With r2SCAN, we obtain for La2MgGa (space group P4/mmm) a formation energy of -0.35 eV/atom.
Calculations on MnPdP (space group P4/nmm) with r2SCAN yield a formation energy of -0.50 eV/atom.
With r2SCAN, we obtain for Ca3PdGa3 (space group C2/m) a formation energy of -0.62 eV/atom.
With r²SCAN+rVV10, we obtain for Sn3AsSe2 (space group C2/c) a formation energy of -0.29 eV/atom.
Calculations on TaPd2Pt (space group I-4m2) with r2SCAN yield a formation energy of -0.61 eV/atom.
Calculations on Ti5VPt2 (space group P-4m2) with r2SCAN yield a formation energy of -0.67 eV/atom.
Calculations on rock-salt CuBr with r2SCAN yield a formation energy of -0.18 eV/atom. In the lab, CuBr (F-43m) shows a formation enthalpy of -25 kcal/mol, or -0.542 eV/atom (298 K).
With r2SCAN, we obtain for BaCa2Zn (space group Immm) a formation energy of -0.09 eV/atom.
Calculations on Y4AgInO (space group Cmcm) with r2SCAN yield a formation energy of -1.14 eV/atom.
Calculations on YRhSb2 (space group P4/nmm) with r2SCAN yield a formation energy of -0.86 eV/atom.
With r2SCAN, we obtain for BiInO3 (space group Pcca) a formation energy of -1.50 eV/atom.
With r2SCAN, we obtain for YbPt3 (space group Pm-3m) a formation energy of -0.87 eV/atom.
With r²SCAN+rVV10, we obtain for La2YTe4 (space group Imma) a formation energy of -1.76 eV/atom.
Calculations on AcBeH5 (space group R-3c) with r2SCAN yield a formation energy of -0.48 eV/atom.
With r2SCAN, we obtain for Sr2YAu4Ga3 (space group P-4m2) a formation energy of -0.68 eV/atom.
With r²SCAN+rVV10, we obtain for Sr2InBiP (space group P2_1/m) a formation energy of -0.88 eV/atom.
Calculations on Li4Mn(BO3)2 (space group Pnnm) with r²SCAN+U yield a formation energy of -2.45 eV/atom.
Calculations on CaPt2B2C (space group I4/mmm) with r2SCAN yield a formation energy of -0.59 eV/atom.
With r2SCAN, we obtain for VZn2Al8 (space group C2/m) a formation energy of -0.06 eV/atom.
Calculations on Ti6Co2Pt (space group Immm) with r2SCAN yield a formation energy of -0.37 eV/atom.
Calculations on SrMoF5 (space group C2/c) with r²SCAN+U yield a formation energy of -3.37 eV/atom.
Calculations on MgPd5Au2 (space group I4/mmm) with r2SCAN yield a formation energy of -0.32 eV/atom.
With r2SCAN, we obtain for LaMg5Ga3 (space group Cmcm) a formation energy of -0.25 eV/atom.
With r2SCAN, we obtain for Sc4MgAgZn2 (space group R-3m) a formation energy of -0.27 eV/atom.
Calculations on Rb6OI2Cl2 (space group C2/m) with r²SCAN+rVV10 yield a formation energy of -1.73 eV/atom.
With r²SCAN+rVV10, we obtain for C12H11N3O7 (space group P-1) a formation energy of -0.19 eV/atom.
With r2SCAN, we obtain for CsGd(NH2)4 (space group Cc) a formation energy of -0.59 eV/atom.
Calculations on Li4Cr3(CO3)6 (space group P-1) with r²SCAN+U yield a formation energy of -1.90 eV/atom.
With r2SCAN, we obtain for NaTi2V3O12 (space group R-3c) a formation energy of -2.79 eV/atom.
Calculations on Ba8Hf3Sb4O24 (space group I4/mmm) with r2SCAN yield a formation energy of -2.87 eV/atom.
With r2SCAN, we obtain for Lu4AsS3 (space group I4/mmm) a formation energy of -2.00 eV/atom.
With r2SCAN, we obtain for Ag6SnBi (space group P-6m2) a formation energy of 0.06 eV/atom.